Q: What does RPBE on rescaled rev-vdW-DF2 geometries give for Mo/Si-terminated tetragonal MoSi2(110) with one Mo atom at 2.3 Å depth replaced by B (structural relaxation displaces boron from the site) (remark: the same calculation in rev-vdW-DF2 missed its lab check on pure metals; metastable, as the impurity lies lower away from the site)?
A: The ΔE for host + BH3(g) → host with B in place of one Mo + 3/2 H2(g) + Mo(s) is 3.51 eV.

Task: estimate the r²SCAN result for an O atom (bonded to 4 Zn; 3.14 Å from the defect) at an O vacancy holding one H (charge -1; as H on metal; the missing O was bonded to 4 Zn; nearest metals Zn at 1.8 Å, Zn at 1.8 Å, Zn at 2.2 Å, Zn at 2.7 Å and Zn at 3.3 Å) in amorphous Ga-Zn oxide (Ga:Zn = 1:5) (remark: not checked against measurements; a learned potential made the glass; metals trap two of the electrons, and in HSE06 such forms are almost never as stable as charge +1; without the cell's charged background, about 0.2 eV higher per unit of positive charge; with the core hole its sign may differ).
Answer: initial-state O 1s core-level shift (CLS) from the mean O binding energy in the defect-free film 0.25 eV and O 1s binding energy shift in the initial-state approximation, relative to the same atom without the defect 0.12 eV

Q: What does rev-vdW-DF2 give for SiCl2OC(CH3)(CHC(CH3)(O)) on NiSi2(111), Si termination?
A: The Bader charge on the adsorbate (net) is -1.46 e, the adsorption-induced work function change at a coverage of one adsorbate per 1.54 nm² is 0.02 eV and the wavenumber of the stiffest harmonic adsorbate mode is 3087 1/cm.

Task: estimate the a collision-limit estimate on PBE0-D3(BJ) result for the gas-phase reaction AlH3(py) → AlH3 + pyridine (py: pyridine) (remark: not checked against measurements).
Answer: upper bound on log10(k∞/s⁻¹) at 200 °C 2.3, upper bound on log10(k∞/s⁻¹) at 300 °C 4.8 and upper bound on log10(k∞/s⁻¹) at 400 °C 6.5

Q: What does rev-vdW-DF2//r2SCAN+rVV10 give for a full inhibitor layer of butylphosphonic acid (bound by BuPO3H2 + OH* → PC4H10O3* + H2O) on Cu2O(100) with 5.6 bridging OH per nm² (a model of copper's native oxide) (1.43 nm² cell, 5.6 molecules per nm²) (remark: r2SCAN+rVV10 missed its lab check on layers' densities and losses)?
A: The mean reaction energy, ΔE_rxn, per molecule is -0.94 eV and the ΔE for re-adding the most weakly bound molecule to the layer is -0.94 eV.

Q: What does r2SCAN+rVV10//rev-vdW-DF2 give for solid In(C5H15N2Si)3 (C5H15N2Si has SMILES CN(C)[N-][Si](C)(C)C) (molecular crystal, space group P-1, 4 formula units per primitive cell) (remark: the same calculation in rev-vdW-DF2 missed its lab check on differences between like compounds)?
A: The electronic sublimation energy (no vibrational corrections) is 130.6 kJ mol⁻¹ and the estimated sublimation enthalpy ΔH_sub at 298 K (static ΔE_sub − 2RT) is 125.6 kJ mol⁻¹.

Q: What does ωB97M-V//ωB97X-D3(BJ) give for the gas-phase dissociation Al(CF3)Cl2⁻ → AlCl2 + CF3⁻ (remark: not checked against measurements)?
A: The D(0 K) is 3.07 eV.

Q: What does ωB97M-V//ωB97X-D3(BJ) give for the gas-phase ion-pair formation e⁻ + RuCp(SiH3)(CO)2 → RuCp(CO)2⁺ + SiH3⁻ + e⁻ (remark: not checked against measurements)?
A: The thermochemical onset at 0 K is 8.48 eV.

Task: estimate the RPBE//rev-vdW-DF2 result for the reaction Al(iPr-amd)I* → Al(iPr-amd)* + I* on Al-terminated θ-CuAl2(001) (iPr-amd: N,N'-diisopropylacetamidinate).
Answer: activation energy from the adsorbed reactant 0.46 eV

Task: estimate the harmonic transition-state theory on rev-vdW-DF2 result for the reaction Ti(Cp)* + H* → Ti* + CpH* on N/Ti-terminated TiN(100) (remark: this method missed its lab check on barriers).
Answer: log10 of the reverse rate constant in s⁻¹ at 300 °C, per site at unit coverages 11.8

Q: What does scalar-relativistic CCSD(T) give for a neutral Mn atom interacting with a neutral In atom in vacuum (zero of energy at infinitely separated atoms, lowest electronic state obtained) (remark: not checked against measurements; less sure, as one determinant describes the pair poorly)?
A: The V(r = 1.4 Å) is 31.16 eV.

Task: estimate the optB88-vdW//r2SCAN+rVV10 result for the reaction [C5H7O2]* + Ru(cymene)(chd) → [C5H7O2]Ru(cymene)* + chd (Ru(cymene)(chd) = (1,3-cyclohexadiene)(p-cymene)ruthenium) at a full inhibitor layer of acetylacetone (enol) (bound by Hacac + NH2* → C5H7O2* + NH3; 3.4 per nm²), less one molecule per cell, on non-crystalline Si3N4 with 4.3 surface NH2 and 4.3 surface NH per square nanometer (in-plane cell area 1.16 nm²) (remark: not checked against measurements; from a constrained structure, not a true saddle; its edge-sharing tetrahedra may be unusually reactive; one patch of a glass that a learned potential made; the products lie above the transition state; the slab has a lower form).
Answer: TS energy relative to separated reactants 1.38 eV

Q: What does rev-vdW-DF2 give for CH3N(C)CH2/Mo(110)?
A: The Bader charge on the adsorbate (net) is -1.13 e, the adsorption-induced work function change at a coverage of one adsorbate per 1.12 nm² is -0.68 eV and the wavenumber of the stiffest harmonic adsorbate mode is 3036 1/cm.

Task: estimate the scalar-relativistic MP2 result for a neutral H atom interacting with a neutral Br atom in vacuum (zero of energy at infinitely separated atoms, lowest electronic state obtained) (remark: not checked against measurements).
Answer: V(r = 1.2 Å) -3.172 eV

Q: What does r2SCAN+rVV10 give for the reaction Si-N + HF → Si-F + H-N of one molecule with one Si-N bond in amorphous hydrogenated silicon carbonitride (a-SiCN:H) containing 39 at.% hydrogen (Si36N22C28H54 model) (attack at Si bearing 1 N and 3 C, one 1.77 Å bond chosen as representative, leaving N attached to 3 Si with its other bonds 113° and 119° from it) (remark: this method missed its lab check on reaction energies; the glass is a bond-switching model)?
A: The reaction free energy (25 °C, 1 bar of each gas) is 0.43 eV, the reaction free energy (400 °C, 1 bar of each gas) is 0.99 eV and the reaction free energy (900 °C, 1 bar of each gas) is 1.71 eV.

Task: estimate the HSE06 result for Cu at the Y position (Cu_{Y}) in cubic Y2O3 (substitutional site 8a, coordination number 6 with O ligands, mean bond length at the site 2.28 Å) (remark: the carriers may be the host's own; a charge may not be stable; this method missed its lab check).
Answer: maximum stable charge state, q_max 2 e